Simulation summary

Compound & Space group & Functional & Remark & Formation enthalpy [eV atom⁻¹] \\
\hline
RuCo3NiAg3 & P1 & GGA-PBEsol & - & 0.33 \\
Ga$_{4}$SnSb$_{2}$Te & #42 & MACE-MPA-0+D3(BJ) (machine-learned potential) & - & -0.10 \\
Bi2Sb2STe5 & P2/m & PET-OMat-S+D3(BJ) (machine-learned potential) & - & -0.21 \\
PdAg$_{4}$Zn$_{5}$ & #123 & HSE & doubtful: it includes the strain energy of another functional's geometry & -0.19 \\